* Ag6SbAsS6 (R3): r2SCAN phonon contribution to the Helmholtz free energy (T = 50 K) 25 meV atom⁻¹, phonon contribution to the Helmholtz free energy (T = 100 K) 16 meV atom⁻¹, phonon contribution to the Helmholtz free energy (T = 200 K) -13 meV atom⁻¹, phonon contribution to the Helmholtz free energy (T = 298 K) -53 meV atom⁻¹, phonon contribution to the Helmholtz free energy (T = 600 K) -220 meV atom⁻¹, phonon contribution to the Helmholtz free energy (T = 1000 K) -499 meV atom⁻¹
* Zn4BeS5 (I-4m2): r2SCAN phonon contribution to the Helmholtz free energy (T = 50 K) 45 meV atom⁻¹, phonon contribution to the Helmholtz free energy (T = 100 K) 43 meV atom⁻¹, phonon contribution to the Helmholtz free energy (T = 200 K) 29 meV atom⁻¹, phonon contribution to the Helmholtz free energy (T = 298 K) 6 meV atom⁻¹, phonon contribution to the Helmholtz free energy (T = 600 K) -104 meV atom⁻¹, phonon contribution to the Helmholtz free energy (T = 1000 K) -308 meV atom⁻¹
* eta2-CuAl: r2SCAN phonon contribution to the Helmholtz free energy (T = 50 K) 39 meV atom⁻¹, phonon contribution to the Helmholtz free energy (T = 100 K) 37 meV atom⁻¹, phonon contribution to the Helmholtz free energy (T = 200 K) 23 meV atom⁻¹, phonon contribution to the Helmholtz free energy (T = 298 K) 0.0 meV atom⁻¹, phonon contribution to the Helmholtz free energy (T = 600 K) -115 meV atom⁻¹, phonon contribution to the Helmholtz free energy (T = 1000 K) -326 meV atom⁻¹
* Cd4TeSe3 (P-43m): r2SCAN+rVV10 phonon contribution to the Helmholtz free energy (T = 50 K) 20 meV atom⁻¹, phonon contribution to the Helmholtz free energy (T = 100 K) 12 meV atom⁻¹, phonon contribution to the Helmholtz free energy (T = 200 K) -17 meV atom⁻¹, phonon contribution to the Helmholtz free energy (T = 298 K) -57 meV atom⁻¹, phonon contribution to the Helmholtz free energy (T = 600 K) -226 meV atom⁻¹, phonon contribution to the Helmholtz free energy (T = 1000 K) -509 meV atom⁻¹
* Cs2Te (Pnma): r2SCAN+rVV10 phonon contribution to the Helmholtz free energy (T = 50 K) 6 meV atom⁻¹, phonon contribution to the Helmholtz free energy (T = 100 K) -8 meV atom⁻¹, phonon contribution to the Helmholtz free energy (T = 200 K) -53 meV atom⁻¹, phonon contribution to the Helmholtz free energy (T = 298 K) -110 meV atom⁻¹, phonon contribution to the Helmholtz free energy (T = 600 K) -330 meV atom⁻¹, phonon contribution to the Helmholtz free energy (T = 1000 K) -682 meV atom⁻¹
* Cd3BeS4 (I-42m): r2SCAN phonon contribution to the Helmholtz free energy (T = 50 K) 41 meV atom⁻¹, phonon contribution to the Helmholtz free energy (T = 100 K) 37 meV atom⁻¹, phonon contribution to the Helmholtz free energy (T = 200 K) 19 meV atom⁻¹, phonon contribution to the Helmholtz free energy (T = 298 K) -9 meV atom⁻¹, phonon contribution to the Helmholtz free energy (T = 600 K) -133 meV atom⁻¹, phonon contribution to the Helmholtz free energy (T = 1000 K) -357 meV atom⁻¹
* NaPr(SeO4)2 (P-1): r2SCAN phonon contribution to the Helmholtz free energy (T = 50 K) 69 meV atom⁻¹, phonon contribution to the Helmholtz free energy (T = 100 K) 67 meV atom⁻¹, phonon contribution to the Helmholtz free energy (T = 200 K) 55 meV atom⁻¹, phonon contribution to the Helmholtz free energy (T = 298 K) 35 meV atom⁻¹, phonon contribution to the Helmholtz free energy (T = 600 K) -60 meV atom⁻¹, phonon contribution to the Helmholtz free energy (T = 1000 K) -241 meV atom⁻¹
* cotunnite-type BaF2: r2SCAN phonon contribution to the Helmholtz free energy (T = 50 K) 32 meV atom⁻¹, phonon contribution to the Helmholtz free energy (T = 100 K) 29 meV atom⁻¹, phonon contribution to the Helmholtz free energy (T = 200 K) 10 meV atom⁻¹, phonon contribution to the Helmholtz free energy (T = 298 K) -19 meV atom⁻¹, phonon contribution to the Helmholtz free energy (T = 600 K) -151 meV atom⁻¹, phonon contribution to the Helmholtz free energy (T = 1000 K) -385 meV atom⁻¹
* CrNbO4 (C2/m): r2SCAN+U phonon contribution to the Helmholtz free energy (T = 50 K) 75 meV atom⁻¹, phonon contribution to the Helmholtz free energy (T = 100 K) 75 meV atom⁻¹, phonon contribution to the Helmholtz free energy (T = 200 K) 68 meV atom⁻¹, phonon contribution to the Helmholtz free energy (T = 298 K) 55 meV atom⁻¹, phonon contribution to the Helmholtz free energy (T = 600 K) -19 meV atom⁻¹, phonon contribution to the Helmholtz free energy (T = 1000 K) -173 meV atom⁻¹
* Ca5V3O12F (P-1): r2SCAN phonon contribution to the Helmholtz free energy (T = 50 K) 67 meV atom⁻¹, phonon contribution to the Helmholtz free energy (T = 100 K) 66 meV atom⁻¹, phonon contribution to the Helmholtz free energy (T = 200 K) 56 meV atom⁻¹, phonon contribution to the Helmholtz free energy (T = 298 K) 38 meV atom⁻¹, phonon contribution to the Helmholtz free energy (T = 600 K) -53 meV atom⁻¹, phonon contribution to the Helmholtz free energy (T = 1000 K) -228 meV atom⁻¹
* WCo3 (Pmmn): r2SCAN phonon contribution to the Helmholtz free energy (T = 50 K) 37 meV atom⁻¹, phonon contribution to the Helmholtz free energy (T = 100 K) 35 meV atom⁻¹, phonon contribution to the Helmholtz free energy (T = 200 K) 20 meV atom⁻¹, phonon contribution to the Helmholtz free energy (T = 298 K) -4 meV atom⁻¹, phonon contribution to the Helmholtz free energy (T = 600 K) -122 meV atom⁻¹, phonon contribution to the Helmholtz free energy (T = 1000 K) -337 meV atom⁻¹
* CsVF4 (P2/c): r2SCAN+U phonon contribution to the Helmholtz free energy (T = 50 K) 46 meV atom⁻¹, phonon contribution to the Helmholtz free energy (T = 100 K) 42 meV atom⁻¹, phonon contribution to the Helmholtz free energy (T = 200 K) 25 meV atom⁻¹, phonon contribution to the Helmholtz free energy (T = 298 K) -1 meV atom⁻¹, phonon contribution to the Helmholtz free energy (T = 600 K) -120 meV atom⁻¹, phonon contribution to the Helmholtz free energy (T = 1000 K) -335 meV atom⁻¹